Simulation summary

C on Si's site next to Mg on Si's site in 4H-SiC (P63mc) (4H polytype, charge -1, spin 1/2, on the quasi-cubic site of Si and the quasi-cubic site of Si, about C1 symmetry, nucleus: Si with 4 C at 1.87 to 1.92 Å, 4.29 Å from the atom with the most spin) was studied in DD-PBE0 on HSE06 geometries (remark: the isotropic part lacks core polarization), where its ²⁹Si a$_{iso}$ equals -4.44 MHz and its A$_{dip}$(²⁹Si) (A∥ = A$_{iso}$ + 2A_dip) equals -3.43 MHz.